{"formula": "CoSi₂", "sg": "Fm3̄m", "case": "Na diffusing by the vacancy mechanism, replacing silicon, paired with a vacancy on the Si sublattice, rich limits from elemental solids or vacancy formation energy falling to zero, secondary compounds ignored", "xc": "optB86b-vdW on r2SCAN geometries", "remark": "the same calculation in r2SCAN missed its lab check; diffusion in real samples may be far faster", "Co-rich activation energy for diffusion via equilibrium vacancies [eV]": 2.28, "Si-rich activation energy for diffusion via equilibrium vacancies [eV]": 2.95}
{"formula": "amorphous Ga₂O₃", "case": "O atom (bonded to 3 Ga at 1.87 to 1.96 Å), pristine, quenched model 2", "xc": "r²SCAN", "remark": "such values missed their lab check; a learned potential made the glass", "nuclear quadrupole coupling constant C_Q of ¹⁷O [MHz]": 5.54, "asymmetry ηQ of the quadrupole coupling tensor": 0.54}
{"formula": "reaction HfF(OH)₂(g) → Hf(OH)₂(g) + F(g)", "xc": "r2SCAN-D4//ωB97X-D3(BJ)", "remark": "not checked against measurements", "ΔE_diss(0 K) [eV]": 7.19}
{"formula": "non-crystalline Al₂O₃ with 7.2 surface OH groups per square nanometer", "case": "reaction MoCl5 → MoCl4* + Cl* at a full inhibitor layer of hexanethiol (bound by HexSH + OH* → C6H13S* + H2O; 4.5 per nm²), surface cell area 1.11 nm²", "xc": "r2SCAN+rVV10", "remark": "a surface atom is drawn up, over an unknown barrier; an unconfirmed saddle; one patch of a glass that a learned potential made; the slab has a lower form", "Bader atomic charge of the Al atom taking part in the reaction, at the transition state [e]": 2.52, "Bader atomic charge of the O atom taking part in the reaction, at the transition state [e]": -1.50, "Bader atomic charge of the Mo atom taking part in the reaction, at the transition state [e]": 2.13, "Bader atomic charge of the Cl atom taking part in the reaction, at the transition state [e]": -0.78}
{"formula": "lone Ta ad-atom directly on MgO(100), with no layer in between", "case": "prior to any reaction with the substrate", "xc": "rev-vdW-DF2", "remark": "the same calculation in r2SCAN+rVV10 missed its lab check", "binding energy relative to the free atom (positive = bound) [eV]": 1.90}
{"formula": "non-crystalline SiO₂ with 1 mol of OH per 6 mol of Si (simulation cell Si₃₆O₇₅H₆)", "case": "one triplet O2 molecule, min.-energy site, 1 cell, d(center–nearest atom) = 3.07 Å in pristine glass, min. contact d(O···H) = 2.84 Å", "xc": "rev-vdW-DF2 on r2SCAN+rVV10 geometries", "remark": "not checked against measurements; the glass is a bond-switching model; the search can miss sites where the gas takes an electron or reacts", "solution energy (relative to the free gas, negative if bound) [eV]": -0.24}
{"formula": "gas-phase protolysis Rh(C2H4)2Cp + HI → Rh(C2H4)2I + CpH", "xc": "ωB97X-D3(BJ)", "reaction entropy change ΔS at 298 K and a pressure of 1 bar [J/(mol K)]": 33.0, "change in zero-point energy on reaction [kJ mol⁻¹]": 8.5}
{"formula": "rutile TiO2 with 1 Zn for Ti and 2 interstitial H in 8 formula units", "case": "lowest arrangement found, stress-free, space group Cm, the ideal rutile cell's axes a ≤ b, single domain at 0 K and fixed strain", "xc": "GGA-PBEsol", "remark": "the same calculation in r2SCAN+rVV10 missed its lab check; undoped rutile TiO2 comes out much too soft", "lowest principal static dielectric constant": 40.8, "median eigenvalue of the static permittivity tensor εs": 45.7, "static dielectric constant εs (largest principal component)": 96.5}